r2SCAN run on m-HfO2, In–S defect pair (In_Hf–S_O), defect charge -1, O site with CN = 3, host d(O–Hf) = 2.04–2.14 Å (remark: such values missed their lab check) finished: O 1s EB(defective) − EB(pristine) in the initial-state picture for an atom 2.3 Å from the defect centre = -0.63 eV, oxygen 1s initial-state core-level shift (CLS) in binding energy with respect to the pristine crystal, for the one atom with the lower value among 2 inequivalent types 2.4 Å from the center of the defect = -0.60 eV, initial-state O 1s core-level shift (CLS, binding-energy scale) from pristine bulk for one atom in the shell 2.4 Å from the defect center, higher in value of the shell's 2 site classes = -0.31 eV, O 1s EB(defective) − EB(pristine) in the initial-state picture for an atom 2.5 Å from the defect centre = -0.72 eV, O 1s EB(defective) − EB(pristine) in the initial-state picture for an atom 2.9 Å from the defect centre = -0.12 eV, O 1s EB(defective) − EB(pristine) in the initial-state picture for an atom 3.2 Å from the defect centre = -0.04 eV
r2SCAN run on rutile GeO2, F–Sb defect pair (F_O–Sb_Ge), charge state 0 (remark: such values missed their lab check) finished: O 1s EB(defective) − EB(pristine) in the initial-state picture for an atom 2.2 Å from the defect centre = -0.33 eV, Ge 2p EB(defective) − EB(pristine) in the initial-state picture for an atom 2.3 Å from the defect centre = 0.20 eV, mean initial-state O 1s binding energy shift of 2 atoms at 2.4 Å from the defect centre, relative to the pristine crystal = -0.25 eV, Ge 2p EB(defective) − EB(pristine) in the initial-state picture for an atom 2.6 Å from the defect centre = 0.40 eV, oxygen 1s initial-state core-level shift (CLS) in binding energy with respect to the pristine crystal, for the one atom with the lower value among 2 inequivalent types 2.7 Å from the center of the defect = -0.48 eV, mean O 1s BE shift vs. defect-free bulk in the initial-state approximation (2 atoms 2.7 Å from the defect centre, higher-valued of 2 groups at this distance) = 0.32 eV